1. tetragonal TiTaIr2(110) surface (P4/mmm), 6.1 Å film: LDA calculated band-gap energy 0.0 eV